{"compound": "AgCuSe6", "space_group": "C2/m, #12", "method": "r2SCAN+rVV10", "remark": "doubtful: two programs disagree under rev-vdW-DF2", "cell length a [Å]": 14.59}